DFT results

CaAg3Al3 (P21/m) by r2SCAN → ρλ product along the least favorable axis 20.4 ×10⁻¹⁶ Ω m²
BiZrIrO6 (P-31c) by r2SCAN → intraband plasma frequency 1.07 eV, root mean square (RMS) electron velocity on the Fermi surface 1.59 ×10⁵ m/s, ρ0λ product 73.4 ×10⁻¹⁶ Ω m², smallest principal plasma frequency 0.99 eV, ωp,max 1.20 eV, resistivity × MFP along the best axis 59.4 ×10⁻¹⁶ Ω m²
CrPaTaO6 (C2/c) by r²SCAN+U shifted to the HSE06 gap → long-wavelength index of refraction 2.10, electronic dielectric constant 4.41, n at 589 nm 2.16, birefringence Δn at long wavelengths 0.214, optical anisotropy Δn (589 nm) 0.229, Abbe's number 23
Sc3HfBi4 (Cmmm) by r²SCAN+rVV10 → calculated energy band gap 0.0 eV
FrP3O8 (P-3) by r2SCAN → nearest-neighbour P–O distance 1.48 Å, nearest-neighbour Fr–O distance 3.14 Å
K3U2NpO9 (P-3m1) by r2SCAN → net magnetic moment μ 0.0 μ_B/atom
ZrNb3V8 (P3m1) by r2SCAN → ρλ product along the least favorable axis 15.6 ×10⁻¹⁶ Ω m²
Sr4TlSn3 (Pmm2) by r2SCAN → Sn 5p electron count per atom (filled states) 3.6, EF-referenced center of mass of the occupied Sn 5p partial DOS -1.85 eV
Cs2HgCl4 (Pnma) by r²SCAN+rVV10 → ρ 4.19 g/cc
Np2S3 (Pnma) by r2SCAN → intraband plasma frequency 0.20 eV, root mean square (RMS) electron velocity on the Fermi surface 1.20 ×10⁵ m/s, smallest principal plasma frequency 0.15 eV, ωp,max 0.26 eV, resistivity × MFP along the best axis 965 ×10⁻¹⁶ Ω m², current spin polarization 57 %
Hf5Ni2Ir (I4/mcm) by r2SCAN → L* 78, redness (a*) 1, b* value 4, chroma C* 4
K2HfBr5Cl (I4mm) by r²SCAN+rVV10 → volume per atom 31 Å3/atom